Ba2ZrTiO6 in P4/mmm, -1% biaxial strain in the (100) plane
functional: PET-OMat-S+D3(BJ) (machine-learned potential)
volume: 13.7 Å³/atom

ordered In0.5Al0.5Y2N3 in P3m1, #156
functional: PBEsol
volume: 16.1 Å³/atom